At the rev-vdW-DF2 level, adsorbed H atom on I-precovered Ir(111), I precoverage 5.8 × 10¹⁴ cm⁻² (1.03 nm² cell) shows a d_min(H–Ir), adsorbate H to surface Ir of 1.60 Å.

At the rev-vdW-DF2 level, Si2H6/IrSi(011), Si-terminated, axes b < a < c (remark: some starts fell apart, so it may be short-lived) shows a d_min(H–Ir), adsorbate H to surface Ir of 1.95 Å, a max. Si-H bond length (adsorbate) of 1.55 Å and a r(Si–Si) within the adsorbate of 2.35 Å.